Computed values

crystal; symmetry; case; method; remark; result
4H-silicon carbide; -; vacancy–O defect pair (Va_Si–O_i), on the quasi-cubic site of Si, net spin 1 μB at charge -1 and 0 μB at charge -2, in a metastable form at charge -1; DD-r2SCAN; "the same atoms are lower as another defect; such values missed their lab check"; emission width at 0 K (hole capture at charge -2) 0.42 eV
monoclinic hafnia; -; Ti–N defect pair (Ti_Hf–N_i), net spin 1 μB at charge -2 and 0 μB at charge -3, in a metastable form at charge -2; DFT-r2SCAN; "one charge is never the lowest (negative U); the same atoms are lower as another defect; such values missed their lab check"; emission width at 0 K (electron capture at charge -2) 0.46 eV
α-aluminum oxide; R-3c, rhombohedral; C–vacancy defect pair (CAl–VO), net spin 0 μB at charge +3 and 1 μB at charge +2, in a metastable form at charge +2; DFT-HSE06; "it has rearranged away from the named sites; one charge is never the lowest (negative U); an unsure charge correction; such values missed their lab check"; "emission width at 0 K (electron capture at charge +3) 0.76 eV; emission width at 0 K (hole capture at charge +2) 0.81 eV"